Simulation summary

O-site F in amorphous Ga-Zn mixed oxide ([Ga]:[Zn] = 1:2), charge +1, as a fluoride ion, with F bonded to Ga at 1.90 Å, Zn at 2.17 Å, Zn at 2.19 Å
functional: r²SCAN
remark: a learned potential made the glass
highest defect-mode frequency in the harmonic, fixed-host approximation: 420 cm⁻¹
atoms-in-molecules (AIM) charge on that fluorine atom: -0.80 e